Computed values

[r2SCAN+rVV10] amorphous SiO2 with 4.1 OH/nm², reaction O-H* + SiMe3(NMe2) → O-SiMe3* + HNMe2 (first ligand exchange), A = 1.45 nm² per surface cell (remark: this method missed its lab check on barriers; a barrierless path may exist; a higher saddle may lie on the way; one patch of a glass that a learned potential made; the saddle covers only a later part of the step; the saddle covers only part of the step): reverse barrier (from the adsorbed products) = 0.86 eV